Simulation summary

Q: What does PBEsol give for the (100) surface of CsHSe in P21/m (9.5 Å film)?
A: The surface energy is 0.1 J/m².